Computed values

Compound & Symmetry & System & Functional & Remark & me* [m₀] \\
\hline
LaLuAl2O6 & P-3m1 & - & DFT-PBEsol & - & 0.38 \\
HfZr2TiO8 & C222 & -2% biaxial strain in the (001) plane & DFT-PBEsol & - & 0.78 \\
Ga2ScBN4 & #156 & in the unit cell of Ga2AlBN4 & r2SCAN+rVV10 & - & 0.58 \\
SnGeSi4O12 & #5 & +2% (001) biaxial strain, out-of-plane dimension fixed & DFT-PBE & - & 0.67 \\
In4Te2SeS & #156 & -3% (0001) biaxial strain & PBE+D3(BJ) & - & 0.09 \\
SnGe2O6 & #5 & - & DFT-PBE & - & 0.40 \\
CdZn4S3Se2 & #160 & - & r2SCAN+rVV10 & - & 0.16 \\
GaAlN2 & #160 & - & AM05 & - & 0.22 \\
Tl3AsS3 & R3m & - & rSCAN & - & 0.34 \\
K2PdCl4 & #123 & - & r2SCAN+rVV10 & - & 0.98 \\
ScInTe3 & #156 & - & DFT (LDA) & doubtful: the gap is so narrow that the bands may be inverted & 0.43 \\
Ru2Ge3 & #116 & -0.75% (001) biaxial strain & mBJ & - & 1.89 \\
matlockite-type BaFI & P4/nmm & -0.8% uniaxial strain along [100] & PBEsol+D3(BJ) & - & 0.45 \\
alpha-B6O & - & -4.5% uniaxial deformation along [0001] & DFT-r2SCAN & - & 0.33 \\
CdScInO4 & #160 & +3% uniaxial deformation along [0001] & RPBE & - & 0.25 \\
Ca5ZnO6 & #187 & - & r2SCAN+D4 & - & 0.49 \\